First-principles data

When an Au dopant on a Pd site (Au(Pd)) (next to 3 Cd and 6 La) in CdPdLa in P31m (on 1 of 9 sublattice sites) is calculated with GGA-PBEsol, the ΔE_sub is 0.0 eV.
We ran GGA-PBEsol on a Ge dopant on a Si site (Ge(Si)) in Al6FeSi2 in P-62m (on 1 of 6 sublattice sites) and found that its ΔE_sub is 0.0 eV.
When a Zn dopant on a Cu site (Zn(Cu)) (next to 8 Al and 2 Ru) in Al8Cu2IrRu in P422 (on 1 of 8 sublattice sites) is calculated with GGA-PBEsol, the ΔE_sub is 0.4 eV.
We ran optB86b-vdW on As substituting for Se (site 3 of 4) in Hf2ZrSnSe8 in P2/m (1 in 16) (remark: doubtful: it includes the strain energy of another functional's geometry) and found that its ΔE_sub is 1.5 eV.
We ran vdW-DF2 on a Ge dopant on an In site (Ge(In)) in In2CuLiSe4 in I-42m (on 1 of 8 sublattice sites) (remark: doubtful: it includes the strain energy of another functional's geometry) and found that its ΔE_sub is 1.0 eV.
When an Ir dopant on an Al site (Ir(Al)) in L12 titanium trialuminide in Pm-3m (on 1 of 24 sublattice sites) is calculated with rMS-RPBEl (remark: doubtful: it includes the strain energy of another functional's geometry), the ΔE_sub is -2.2 eV.
When Se substituting for Te (3-fold site) in Sn2Te3 in R-3m (1 in 21) is calculated with optB88-vdW (remark: doubtful: it includes the strain energy of another functional's geometry), the ΔE_sub is -0.2 eV.
When a Ga dopant on an Al site (Ga(Al)) (next to 8 Ni) in Al4CuNi3 in Pmmm (on 1 of 16 sublattice sites) is calculated with GGA-PBEsol, the ΔE_sub is 0.5 eV.
We ran r²SCAN on a Mn dopant on an Ag site (Mn(Ag)) in SnAg2MgSe4 in I-42m (on 1 of 10 sublattice sites) and found that its ΔE_sub is -0.7 eV.
When a C dopant on a B site (C(B)) in Co2ZrBSi in I4mm (on 1 of 5 sublattice sites) is calculated with GAM (remark: doubtful: it includes the strain energy of another functional's geometry), the ΔE_sub is 1.8 eV.
When a Re dopant on a W site (Re(W)) (next to 8 V and 6 W) in W3V2Ta in P4/mmm (on 1 of 12 sublattice sites) is calculated with r2SCAN+D3(BJ)-ATM, the ΔE_sub is -0.8 eV.
We ran r²SCAN on a Cd dopant on an Ag site (Cd(Ag)) in chalcopyrite silver selenogallate (on 1 of 8 sublattice sites) and found that its ΔE_sub is 0.3 eV.
When a Zr dopant on a Hf site (Zr(Hf)) in Hf6O in R-3 (on 1 of 24 sublattice sites) is calculated with N12 (remark: doubtful: it includes the strain energy of another functional's geometry), the ΔE_sub is 0.0 eV.
We ran GGA-PBEsol on a Ni dopant on a Mg site (Ni(Mg)) in AlB2-type magnesium diboride (on 1 of 8 sublattice sites) and found that its ΔE_sub is 0.6 eV.
When an As dopant on a Pt site (As(Pt)) in A15 PtMo3 in Pm-3n (on 1 of 8 sublattice sites) is calculated with HSE, the ΔE_sub is -0.4 eV.
We ran HSE on Ag substituting for Ru in MgRuIn2 in Cmcm (1 in 6) and found that its ΔE_sub is 0.3 eV.
We ran r²SCAN on a Sn dopant on a Si site (Sn(Si)) in Cu2ScSi in Cmcm (on 1 of 8 sublattice sites) and found that its ΔE_sub is 0.9 eV.
We ran r2SCAN+SOC on S substituting for Te in Sc6CrTe2 in P-62m (1 in 6) (remark: doubtful: it includes the strain energy of another functional's geometry) and found that its ΔE_sub is -0.5 eV.
We ran vdW-DF3-opt1 on a P dopant on a Se site (P(Se)) (next to 3 Mg and 3 Pb) in PbMgSe2 in C2/m (on 1 of 16 sublattice sites) (remark: doubtful: it includes the strain energy of another functional's geometry) and found that its ΔE_sub is 1.8 eV.
We ran PET-OMat-S (machine-learned potential) on an Al dopant on an In site (Al(In)) in InPd9Mg2 in P4/mmm (on 1 of 4 sublattice sites) and found that its ΔE_sub is -0.6 eV.
We ran r2SCAN+rVV10 on Mo substituting for Cr in VCr2Mn3 in P4/mmm (1 in 8) (remark: doubtful: it includes the strain energy of another functional's geometry) and found that its ΔE_sub is 0.1 eV.
When Bi substituting for Te in Cu2CdGeSe2Te2 in Fmm2 (1 in 8) is calculated with DFT-LDA, the ΔE_sub is 1.1 eV.
When an As dopant on a Si site (As(Si)) in Al3FeSi2 in Pbcn (on 1 of 8 sublattice sites) is calculated with GGA-PBEsol, the ΔE_sub is 0.1 eV.
When a Si dopant on an In site (Si(In)) (site 2 of 3) in Al2In3PSb4 in Cm (on 1 of 9 sublattice sites) is calculated with optB88-vdW (remark: doubtful: it includes the strain energy of another functional's geometry), the ΔE_sub is 0.9 eV.